{"compound": "the aqueous cleavage of the Si-Si bond of Si(OH)-Si across the dimer of a nine-atom cage cut from Si(100) and capped with H (a cluster model of silicon) by HF", "system": "3 further explicit waters, etchant at 1 mol/L, associative path", "method": "ωB97M-V/SMD//B3LYP-D4", "remark": "this method missed its lab check; in ωB97M-V/SMD it lies below a neighboring minimum, so is no barrier from that side", "ΔG(separated reactants → TS1) for Si-F formation with 2 H transfers at 25 °C [kJ mol⁻¹]": 51.2}
{"compound": "HF-induced Si–H bond breaking in the SiGe model cluster Si(GeH3)2(SiH3)–H in water", "system": "microsolvated by 3 extra waters, 1 mol/L etchant, associative route", "method": "LC-ωPBE-D3(BJ)/SMD//B3LYP-D4", "remark": "this method missed its lab check; in ωB97M-V/SMD it lies below a neighboring minimum, so is no barrier from that side", "ΔG(separated reactants → TS1) for Si-F formation with 2 H transfers at 25 °C [kJ mol⁻¹]": 85.1}
{"compound": "hydrolytic Si–O bond cleavage in the gallium silicate cluster Si(OH)3-OGa(OH)2(H2O) with aqueous H3O⁺ as the acid", "system": "microsolvated by 3 extra waters, 1 mol/L etchant, associative route", "method": "r²SCAN-D4/SMD//B3LYP-D4", "remark": "this method missed its lab check; in ωB97M-V/SMD it lies below a neighboring minimum, so is no barrier from that side; includes the metal's uptake of water; the metal may hold too few waters; forms with a further bridge, which can be much lower, were left out", "Gibbs free energy change at 25 °C from the separated reactants to transition state 1 (Si-O bond-forming step) [kJ mol⁻¹]": 44.2}
{"compound": "aqueous Si(GeH3)F2-GeH3 + F⁻ reaction (Si–Ge cleavage, SiGe cluster model)", "system": "microsolvated by 3 extra waters, 1 mol/L etchant, associative route", "method": "ωB97M-V/C-PCM//B3LYP-D4", "remark": "this method missed its lab check; no saddle was found, so a constrained structure stands in for it", "Gibbs free energy change at 25 °C from the separated reactants to transition state 1 (Si-F bond-forming step) [kJ mol⁻¹]": 39.3}
{"compound": "Si–O bond scission in Si(OH)3-OSi(OH)3, a molecular model of SiO2, via acidic hydrolysis with H3O⁺ in water", "system": "1 further explicit water, etchant at 1 mol/L, associative path", "method": "ωB97M-V/SMD//B3LYP-D4", "remark": "this method missed its lab check; in ωB97M-V/SMD it lies below a neighboring minimum, so is no barrier from that side; with so few waters the separated reactants lie too high, so the etchant seems too reactive", "activation free energy ΔG‡ from the isolated reactants to TS1 at 25 °C (H transfer with formation of the Si-O bond) [kJ mol⁻¹]": 71.2}
{"compound": "HF2⁻-induced splitting of SiF3-OSiH3 (SiO2 model cluster) at its Si–O bond under aqueous conditions", "system": "microsolvated by 3 extra waters, 1 mol/L etchant, associative route", "method": "LC-ωPBE-D3(BJ)/SMD//B3LYP-D4", "remark": "this method missed its lab check; in ωB97M-V/SMD it lies below a neighboring minimum, so is no barrier from that side", "activation free energy ΔG‡ from the isolated reactants to TS1 at 25 °C (H transfer with formation of the Si-F bond) [kJ mol⁻¹]": 24.8, "ΔG‡ for H transfer via TS3 measured from the separated reactants at 25 °C [kJ mol⁻¹]": -33.4}
{"compound": "aqueous oxidation of the Si-H bond of Si(OSiH3)(SiH3)(OH)-H (a cluster model of silicon with oxygen) by H2O2", "system": "3 additional explicit water molecules, 1 M etchant, stepwise oxidation", "method": "PBE0-D3(BJ)/SMD//B3LYP-D4", "remark": "this method missed its lab check; in ωB97M-V/SMD it lies below a neighboring minimum, so is no barrier from that side", "activation free energy ΔG‡ from the isolated reactants to TS1 at 25 °C (H transfer with formation of the Si-O bond) [kJ mol⁻¹]": 54.3}
{"compound": "aqueous SiF3-SnH3 + F⁻ reaction (Si–Sn cleavage, SiGeSn cluster model)", "system": "microsolvated by 3 extra waters, 1 mol/L etchant, associative route", "method": "DLPNO-CCSD(T)/CBS//B3LYP-D4 plus ωB97M-V/SMD solvation", "remark": "this method missed its lab check; no saddle was found, so a constrained structure stands in for it", "Gibbs free energy change at 25 °C from the separated reactants to transition state 1 (Si-F bond-forming step) [kJ mol⁻¹]": 30.9}